First-principles data

The (11-20) facet of potassium iridium sulfide KIrS$_2$ in R3m, No. 160 (12.9 Å film) was studied in r²SCAN, where its ionization potential equals 3.43 eV.
The (010) surface of BaAu4As2 in C2/m (13.2 Å film) was studied in HSE06, where its ionization potential equals 4.05 eV.